Mg4ZnS5 in R3m, -1.5% uniaxial strain along [11-20] / DFT-LDA / calculated direct band gap: 2.641 eV
Cs2Tl2NiPdSe4 in Pmm2, No. 25 / CAM-B3LYP / calculated direct band gap: 3.785 eV
K2PdSe2 in Cmc2_1, No. 36, constrained to the K2PdS2 lattice / revTPSS / calculated direct band gap: 1.493 eV
B3P2As in Pmm2, No. 25, 16 GPa / GW (G0W0@PBE) / calculated direct band gap: 1.677 eV
C14H8O2 in P2_1/c, No. 14, 1 GPa / HSE06+D3 / calculated direct band gap: 3.416 eV
NaCaAs in F-43m / HSE06 hybrid DFT / calculated direct band gap: 2.373 eV / median of the energy distribution of optical transitions: 4.866 eV
Ga4SbAs3 in P6_3mc, No. 186, constrained to the Ga4SbP3 lattice / B3PW91 / calculated direct band gap: 1.592 eV [lab value: GaAs0.75Sb0.25 (alloy, F-43m): band gap = 1.08 eV (film, 300 K, photoemission)]
Cs2KRbSe6 in Cm, No. 8, constrained to the Cs2KRbTe6 lattice / PBE0 / calculated direct band gap: 2.605 eV